DFT results

| compound | system | functional | remark | result |
|---|---|---|---|---|
| the gas-phase reaction Zn(C2H5)(acac) → ZnH(acac) + C2H4 | acac: acetylacetonate | CCSD(T)//PBE0-D3(BJ) | the same calculation in ωB97M-V missed its lab check on main-group barriers | activation enthalpy at 298 K (one step) 195.9 kJ/mol |
| the gas-phase reaction V(tBu)4 → VH(tBu)3 + Me2C=CH2 | - | PBE0-D3(BJ) | not checked against measurements | activation enthalpy at 298 K (one step) 141.1 kJ/mol; activation entropy at 298 K and 1 bar (one step) -12 J/(mol K) |
| the gas-phase reaction Hf(NMe2)3(OtBu) → Hf(NMe2)3(OH) + Me2C=CH2 | - | PBE0-D3(BJ) | not checked against measurements | activation enthalpy at 298 K (one step) 249.1 kJ/mol; activation entropy at 298 K and 1 bar (one step) 0 J/(mol K) |
| gas-phase reaction AlEtCl2 → AlHCl2 + C2H4 | - | PBE0-D3(BJ) | the same calculation in ωB97M-V missed its lab check | activation enthalpy at 298 K (one step) 148.1 kJ/mol; activation entropy at 298 K and 1 bar (one step) -20 J/(mol K) |
| the gas-phase reaction vtms → SiH(CH3)3 + C2H2 | vtms: vinyltrimethylsilane, SiC5H12 | optB88-vdW//PBE0-D3(BJ) | the same calculation in ωB97M-V missed its lab check on main-group barriers | activation enthalpy at 298 K (one step) 343.4 kJ/mol |
| gas-phase reaction SiH3(NHiPr) → SiH3(NH2) + propene | - | ωB97M(2)//PBE0-D3(BJ) | not checked against measurements | activation enthalpy at 298 K (one step) 300.1 kJ/mol |
| gas-phase reaction Al(nPr)3 → AlH(nPr)2 + propene | - | ωB97M(2)//PBE0-D3(BJ) | the same calculation in ωB97M-V missed its lab check | activation enthalpy at 298 K (one step) 120.8 kJ/mol |
| gas-phase reaction NiCl2 + SiH4 → NiHCl + SiH3Cl | - | PBE0-D3(BJ) | not checked against measurements; the saddle lies below the separated products; oxidative addition wasn't searched | activation enthalpy at 298 K (one step, from separated reactants) 45.5 kJ/mol; activation entropy at 298 K and 1 bar (one step, from separated reactants) -107 J/(mol K) |
| gas-phase ligand exchange between TiF4 and SiH2Cl2 to form TiHF3 and SiHCl2F | - | PW6B95-D3(BJ)//ωB97X-D3(BJ) | not checked against measurements | activation enthalpy at 298 K (from separated reactants, singlet path) 82.1 kJ/mol |
| bimolecular gas-phase abstraction step OH + SiH3CH3 → H2O + SiH3CH2 | - | PW6B95-D3(BJ)//ωB97X-D3(BJ) | the same calculation in ωB97M-V missed its lab check on activation energies | activation enthalpy at 298 K (from separated reactants, doublet path) -4.8 kJ/mol |
| the gas-phase reaction Al(CH3CH(CH3)O)(CH3)2 + SiH(NH2)3 → AlH(CH3)2 + Si(NH2)3(OCH(CH3)2) | second reactant: a molecular model of a hydride on nitride; surface modeled: silicon nitride | r²SCAN-D4//ωB97X-D3(BJ) | not checked against measurements; the saddle lies below the separated products | activation enthalpy at 298 K (from separated reactants, singlet path) -16.2 kJ/mol |
| gas-phase reaction SiI3OCH(CH3)2 → CH3CHCH2 + SiI3OH | - | PBE0-D3(BJ) | the same calculation in ωB97M-V missed its lab check on main-group barriers | activation enthalpy at 298 K (one step) 211.1 kJ/mol; activation entropy at 298 K and 1 bar (one step) 16 J/(mol K) |